According to r2SCAN+rVV10, ikunolite (Bi4S3) in R-3m has a one-dimensional r.m.s. amplitude of vibration of bismuth atoms at 298 K of 0.127 Å and a one-dimensional r.m.s. amplitude of vibration of sulfur atoms at 298 K of 0.122 Å. According to r2SCAN+rVV10, AuInSe2 in I-42m has a one-dimensional r.m.s. amplitude of vibration of gold atoms at 298 K of 0.152 Å, a one-dimensional r.m.s. amplitude of vibration of indium atoms at 298 K of 0.157 Å and a one-dimensional r.m.s. amplitude of vibration of selenium atoms at 298 K of 0.150 Å. According to r2SCAN, ZnBeS2 in R3m has a one-dimensional r.m.s. amplitude of vibration of zinc atoms at 298 K of 0.094 Å, a one-dimensional r.m.s. amplitude of vibration of beryllium atoms at 298 K of 0.095 Å and a one-dimensional r.m.s. amplitude of vibration of sulfur atoms at 298 K of 0.081 Å. At the r2SCAN+U level, MgFeGaO4 in Imma shows a one-dimensional r.m.s. amplitude of vibration of magnesium atoms at 298 K of 0.069 Å, a one-dimensional r.m.s. amplitude of vibration of iron atoms at 298 K of 0.065 Å, a one-dimensional r.m.s. amplitude of vibration of gallium atoms at 298 K of 0.063 Å and a one-dimensional r.m.s. amplitude of vibration of oxygen atoms at 298 K of 0.069 Å. According to r2SCAN, AgAlCr4Se8 in F-43m has a one-dimensional r.m.s. amplitude of vibration of silver atoms at 298 K of 0.111 Å, a one-dimensional r.m.s. amplitude of vibration of aluminum atoms at 298 K of 0.088 Å, a one-dimensional r.m.s. amplitude of vibration of chromium atoms at 298 K of 0.085 Å and a one-dimensional r.m.s. amplitude of vibration of selenium atoms at 298 K of 0.087 Å. At the r2SCAN+rVV10 level, BaZnOTe in P63mc shows a one-dimensional r.m.s. amplitude of vibration of barium atoms at 298 K of 0.115 Å, a one-dimensional r.m.s. amplitude of vibration of zinc atoms at 298 K of 0.121 Å, a one-dimensional r.m.s. amplitude of vibration of oxygen atoms at 298 K of 0.117 Å and a one-dimensional r.m.s. amplitude of vibration of tellurium atoms at 298 K of 0.111 Å. At the r2SCAN level, Y2HfO5 in Pnma shows a one-dimensional r.m.s. amplitude of vibration of yttrium atoms at 298 K of 0.066 Å, a one-dimensional r.m.s. amplitude of vibration of hafnium atoms at 298 K of 0.058 Å and a one-dimensional r.m.s. amplitude of vibration of oxygen atoms at 298 K of 0.081 Å. According to r2SCAN, SrMg in Pm-3m has a one-dimensional r.m.s. amplitude of vibration of strontium atoms at 298 K of 0.139 Å and a one-dimensional r.m.s. amplitude of vibration of magnesium atoms at 298 K of 0.170 Å. At the r2SCAN level, Mn3InC in Pm-3m shows a one-dimensional r.m.s. amplitude of vibration of manganese atoms at 298 K of 0.076 Å, a one-dimensional r.m.s. amplitude of vibration of indium atoms at 298 K of 0.076 Å and a one-dimensional r.m.s. amplitude of vibration of carbon atoms at 298 K of 0.072 Å. According to r2SCAN, ZrRuIrGa in F-43m has a one-dimensional r.m.s. amplitude of vibration of zirconium atoms at 298 K of 0.056 Å, a one-dimensional r.m.s. amplitude of vibration of ruthenium atoms at 298 K of 0.058 Å, a one-dimensional r.m.s. amplitude of vibration of iridium atoms at 298 K of 0.057 Å and a one-dimensional r.m.s. amplitude of vibration of gallium atoms at 298 K of 0.069 Å. At the r2SCAN level, Ag2GeSeS2 in Cmc21 shows a one-dimensional r.m.s. amplitude of vibration of silver atoms at 298 K of 0.220 Å, a one-dimensional r.m.s. amplitude of vibration of germanium atoms at 298 K of 0.115 Å, a one-dimensional r.m.s. amplitude of vibration of selenium atoms at 298 K of 0.144 Å and a one-dimensional r.m.s. amplitude of vibration of sulfur atoms at 298 K of 0.154 Å. At the r2SCAN level, YAuIn in P-62m shows a one-dimensional r.m.s. amplitude of vibration of yttrium atoms at 298 K of 0.087 Å, a one-dimensional r.m.s. amplitude of vibration of gold atoms at 298 K of 0.094 Å and a one-dimensional r.m.s. amplitude of vibration of indium atoms at 298 K of 0.090 Å.